{"formula": "brookite (titania)", "case": "biaxial ε_∥ = -0.8%, (010) plane", "xc": "rigid-ion Morse (force field)", "energy relative to the unstrained cell [meV/atom]": 1.626, "mean in-plane stress, positive in tension [GPa]": -2.979}
{"formula": "F6InNiRb2", "sg": "Fm-3m, no. 225", "xc": "PBE+U", "volume [Å³/atom]": 17}
{"formula": "zinc germanium dinitride", "sg": "P21/c, no. 14", "xc": "PET-MAD-S 1.6 (machine-learned potential)", "energy relative to the Pna21 structure [meV/atom]": 83.63}
{"formula": "Co2FP", "sg": "R-3m, no. 166", "case": "at 2 GPa", "xc": "PBEsol", "lattice constant a [Å]": 2.660, "lattice constant c [Å]": 19.47, "density [g/cm³]": 7.005, "mean distance to the nearest neighbour [Å]": 2.207, "shortest distance from P to its first shell of neighbours [Å]": 2.179, "longest distance from P to its first shell of neighbours [Å]": 2.179}
{"formula": "CoGeMn", "sg": "P63/mmc, no. 194", "xc": "LDA", "net moment [μB/atom]": 0.9, "observed": "saturation moment per atom 0.92 μB (Ni2In type, approximate)"}
{"formula": "AgCsF2", "sg": "P4/mmm, no. 123", "xc": "PBEsol", "energy of formation [eV/atom]": -1.5}
{"formula": "AlAuSc", "sg": "F-43m, no. 216", "xc": "r2SCAN", "lowest optical phonon at the zone centre (negative if imaginary) [cm⁻¹]": 176.1}
{"formula": "AuCu2", "sg": "P-3m1, no. 164", "xc": "revPBE", "density of states within about 0.2 eV of the Fermi level [states/eV per atom]": 0.296, "mean Fermi velocity [10⁵ m/s]": 10.90}
{"formula": "Ga2B3P5", "sg": "Imm2", "case": "+2.4% uniaxial strain along [001]", "xc": "HSE06@PBE", "calculated band gap [eV]": 0.9}
{"formula": "InAl2As2Sb", "sg": "Cm", "xc": "MACE-MPA-0+D3(BJ) (machine-learned potential)", "volume [Å³/atom]": 26}
{"formula": "F2LiN2Sc", "sg": "P21/c, no. 14", "xc": "PBEsol", "density [g/cm³]": 2.830, "mean distance to the nearest neighbour [Å]": 1.788, "lattice constant a [Å]": 5.096, "lattice constant b [Å]": 5.030, "lattice constant c [Å]": 5.487, "β of the conventional cell [°]": 100.3}
{"formula": "AsFSr2", "sg": "P4/mmm, no. 123", "case": "biaxial ε_∥ = -3%, (001) plane", "xc": "PBEsol", "mean in-plane stress, positive in tension [GPa]": -5.104}
{"formula": "Cs2CoSe2O6", "sg": "C2/m", "xc": "PBE+U", "largest spin moment on one atom [μB]": 2.750}
{"formula": "vanadyl trifluoride", "sg": "P21/c, no. 14", "case": "biaxial ε_∥ = +0.75%, (010) plane", "xc": "PBE+D3(BJ)", "remark": "doubtful", "hole mass (harmonic mean over directions) [m_e]": 6.364}
{"formula": "O4SiZr", "sg": "I-4m2, no. 119", "case": "biaxial ε_∥ = -1.2%, (001) plane", "xc": "GW (G₀W₀@PBE)", "calculated band gap [eV]": 5.3, "observed": "unstrained O4SiZr (phase not stated): band gap 6.5 eV (approximate)"}
{"formula": "Au4Cu3PdSn4", "sg": "C2/m, no. 12", "xc": "PBE", "density of states within about 0.4 eV of the Fermi level [states/eV per atom]": 0.336}
{"formula": "ordered Hg0.5Zn0.5Se", "sg": "P3m1, no. 156", "xc": "PBE", "volume [Å³/atom]": 27}
{"formula": "Li17Ni3Sn6", "sg": "P31m, no. 157", "xc": "PBE", "net moment [μB/atom]": 0.0}
{"formula": "BaSrIrO4", "sg": "I4mm", "case": "+1.6% biaxial strain in the (001) plane", "xc": "PBEsol", "lattice constant a [Å]": 4.008, "lattice constant c [Å]": 12.78, "density [g/cm³]": 7.785, "mean distance to the nearest neighbour [Å]": 2.157, "shortest distance from O to its first shell of neighbours [Å]": 2.009, "longest distance from O to its first shell of neighbours [Å]": 2.060}
{"formula": "ordered Si0.6Ge0.4", "sg": "R-3m, no. 166", "xc": "rev-vdW-DF2", "density of states within about 0.2 eV of the Fermi level [states/eV per atom]": 0.430}
{"formula": "ordered PtS1.4Se0.6", "sg": "P3m1, no. 156", "case": "P3m1 ordered phase, 10% dissimilar pairs", "xc": "LDA", "remark": "doubtful: it includes the strain energy of another functional's geometry", "energy relative to the P3m1 order with 20% unlike pairs [meV/atom]": 0.927}
{"formula": "LiSrTiH6", "sg": "F-43m", "xc": "AM05", "net moment [μB/atom]": 0.1}
{"formula": "HfLi7O6", "sg": "R3, no. 146", "xc": "SevenNet-0 (machine-learned potential)", "volume [Å³/atom]": 10}
{"formula": "ZrPt2Se6", "sg": "P-3m1", "case": "-1% uniaxial strain along [1-100]", "xc": "PBE+D3(BJ)", "volume [Å³/atom]": 21}